Simulation summary

amorphous Hf₀.₆₈Y₀.₃₂O₀.₈₀₈N₀.₆₈₈ by r²SCAN+rVV10 (remark: a learned potential made the glass) -> density 8.376 g/cm³, Young's modulus 141 GPa, mean coordination of the cations 5.78, mean bond length 2.196 Å, formation energy -2.79 eV/atom
amorphous Si68B20Mg12 oxynitride with 55% N by r²SCAN+rVV10 (remark: a learned potential made the glass) -> density 2.620 g/cm³, Young's modulus 144 GPa, mean coordination of the cations 3.83, mean bond length 1.713 Å, formation energy -1.79 eV/atom
amorphous 48ZrO₂·22SiO₂·18TiO₂·12HfO₂ by DFT-r2SCAN (remark: a learned potential made the glass) -> static dielectric constant 17.6
amorphous Si22In17Te61 by DFT-r2SCAN (remark: a learned potential made the glass) -> static dielectric constant 13.5
amorphous 61.4ZrO₂·13.6Ta₂O₅·25TiO₂ by r²SCAN+rVV10 (remark: a learned potential made the glass) -> density 5.852 g/cm³, Young's modulus 122 GPa, mean coordination of the cations 6.14, mean bond length 2.060 Å, formation energy -3.41 eV/atom
amorphous Ge₄₇Te₂₃S₃₀ by r²SCAN+rVV10 (remark: a learned potential made the glass) -> density 4.474 g/cm³, Young's modulus 30.0 GPa, mean coordination 2.94, mean bond length 2.490 Å, formation energy -0.0770 eV/atom
amorphous 36.8Al₂O₃·23.2Ta₂O₅·28.8SiO₂·11.2HfO₂ by DFT-r2SCAN (remark: a learned potential made the glass) -> static dielectric constant 9.38
amorphous Ge₃₈Te₂₅Se₂₃S₁₄ by DFT-r2SCAN (remark: a learned potential made the glass) -> static dielectric constant 16.6